Simulation summary

According to r2SCAN meta-GGA, ErRh3Ge2 (space group Imma, No. 74) (remark: 4f moments left out) has a total magnetic moment per atom of 0.00 μB per atom.

According to r²SCAN+rVV10, a neutral vacant selenium site (Va_{Se}) in Sr4AcAsSe4 (space group P4/nmm, No. 129) (selenium chemical potential at its upper limit) has a formation enthalpy of 4.55 eV.

At the r²SCAN with independent particles and HSE06's gap, at long wavelengths level, RuOsSi4 (space group Cmce, No. 64) (gap: HSE06, wavelength: 589, thickness: 500) shows a long-wavelength refractive index (IPA) of 3.96 and a long-wavelength birefringence in the independent-particle approximation of 0.135.

According to HSE06 hybrid DFT, AgBi11Ta4O28 (space group P1) has an E_f of -1.65 eV/atom.

According to r2SCAN meta-GGA, RuSbAs (space group Pmn21, No. 31) has a K_0 of 142 GPa.

At the r2SCAN meta-GGA level, Lu4Ta12O35Se (space group Cm, No. 8) shows a calculated E_g of 1.93 eV.

According to an optimally tuned hybrid with spin-orbit coupling, Ba8Sb5I (space group I-4, No. 82) has a calculated E_g of 1.47 eV.

At the r²SCAN+rVV10 level, GdFeIn12Se21 (space group P1) shows a K_0 of 29 GPa.

According to r²SCANh, Bi3Ge5BTeO18 (space group P1, No. 1) has a total magnetic moment per atom of 0.00 μB per atom.

At the r2SCAN meta-GGA level, Tl2S (space group P31m) shows a modulus of rigidity of 9 GPa and a Young's modulus (Y) of 22 GPa.

At the r²SCANh level, ilmenite-type NiMnO3 shows an E_f of -1.80 eV/atom.

At the r²SCAN+rVV10 level, the (102) ordered MgSn0.5Ge0.5As2 surface (space group I-42m, No. 121) shows an IP of 5.28 eV.

According to r²SCAN+rVV10, the (001) RuInGa2 surface (space group P42/mnm, No. 136) has a surface formation energy of 1.49 J/m².

According to HSE06 hybrid DFT, Ba4Sr3Y5Al3SiO18N2 (space group Pm, No. 6) has a calculated direct band gap of 3.84 eV and a calculated energy gap including spin-orbit interaction of 3.84 eV.

At the r2SCAN meta-GGA level, ScAsO3 (space group R-3) shows a mass per unit volume of 3.65 g cm⁻³, an energy above the lowest-energy combination of other phases of 43 meV/atom and a cohesive energy of 5.60 eV/atom.

According to r²SCAN+rVV10, NaMg2GaTe4 (space group Pmn21) has an E_f of -0.84 eV/atom.

At the r²SCAN+rVV10 level, NdCoGe (space group P4/nmm, No. 129) shows a modulus of rigidity of 46 GPa and a Young's modulus (Y) of 117 GPa.

According to r2SCAN meta-GGA, Y2HfN3 (space group C2/m, No. 12) has a K_0 of 204 GPa.

According to the study of doping limits (r²SCAN, against HSE06's band edges), rubidium peroxide (space group P-62m, No. 189) has a p-type doping limit relative to the valence band maximum of -0.05 eV and an n-type doping limit below the CBM of 1.68 eV.

According to r2SCAN meta-GGA, Ni4Cu2Be3Si3 (space group P21, No. 4) has a total magnetic moment per atom of 0.00 μB per atom.

At the r2SCAN meta-GGA level, Ag2HgSiO4 (space group Fmm2) shows a calculated E_g of 0.09 eV.

According to HSE06 hybrid DFT, LaY3O6 (space group R3, No. 146) has a calculated direct band gap of 5.99 eV.

According to r2SCAN meta-GGA, K8Na3GaAl4F24 (space group Pm-3m, No. 221) has a mass per unit volume of 3.05 g cm⁻³, an energy above the lowest-energy combination of other phases of 42 meV/atom and a cohesive energy of 4.58 eV/atom.

At the r2SCAN meta-GGA level, V5B6 (space group Pmma) shows a mass per unit volume of 5.59 g cm⁻³, an energy above the lowest-energy combination of other phases of 9 meV/atom, a cohesive energy of 6.39 eV/atom and a density of states at the Fermi energy of 0.33 per eV per atom.